{"formula": "monoclinic AlInGaBAs4", "sg": "Pm", "case": "under an applied pressure of 6 GPa", "xc": "HSE06", "unit cell dimension a [Å]": 5.559, "unit cell dimension b [Å]": 3.789, "lattice parameter c [Å]": 7.657, "ρ [g/cm³]": 5.374, "avg. NN distance rNN [Å]": 2.254, "shortest Ga–neighbor distance in the first coordination shell [Å]": 2.386}
{"formula": "SnSTe", "sg": "F-43m", "xc": "r2SCAN", "unit cell dimension a [Å]": 11.21, "ρ [g/cm³]": 5.252, "avg. NN distance rNN [Å]": 2.718}
{"formula": "hexagonal LaRh2Zn3", "sg": "P6/mmm", "xc": "r2SCAN", "unit cell dimension a [Å]": 5.437, "lattice parameter c [Å]": 4.095, "ρ [g/cm³]": 8.567, "avg. NN distance rNN [Å]": 2.673, "Zn–neighbour distance averaged over the 8 closest atoms [Å]": 2.649}
{"formula": "tetragonal SiGe7", "sg": "P-4m2", "case": "under an applied pressure of 2 GPa", "xc": "HSE06", "unit cell dimension a [Å]": 3.967, "lattice parameter c [Å]": 11.18, "ρ [g/cm³]": 5.064, "avg. NN distance rNN [Å]": 2.421, "shortest Si–neighbor distance in the first coordination shell [Å]": 2.400, "distance from Si to its farthest first-shell neighbor [Å]": 2.400}
{"formula": "chalcopyrite ZnSiN2", "case": "biaxially strained by -0.5% in the (001) plane", "xc": "r2SCAN", "unit cell dimension a [Å]": 4.422, "lattice parameter c [Å]": 8.345, "ρ [g/cm³]": 4.946, "avg. NN distance rNN [Å]": 1.817, "shortest N–neighbor distance in the first coordination shell [Å]": 1.744, "distance from N to its farthest first-shell neighbor [Å]": 1.744}
{"formula": "tetragonal PbSn4SeTe4", "sg": "I4/mmm", "xc": "r2SCAN", "unit cell dimension a [Å]": 4.479, "lattice parameter c [Å]": 31.65, "ρ [g/cm³]": 6.649, "avg. NN distance rNN [Å]": 3.132}
{"formula": "orthorhombic NbCoPd", "sg": "Imm2", "xc": "r2SCAN", "unit cell dimension a [Å]": 3.076, "unit cell dimension b [Å]": 3.260, "lattice parameter c [Å]": 8.613, "ρ [g/cm³]": 9.934, "avg. NN distance rNN [Å]": 2.584}
{"formula": "trigonal InAl5P3Sb3", "sg": "P3m1", "xc": "r2SCAN", "unit cell dimension a [Å]": 4.151, "lattice parameter c [Å]": 20.57, "ρ [g/cm³]": 3.830, "avg. NN distance rNN [Å]": 2.488}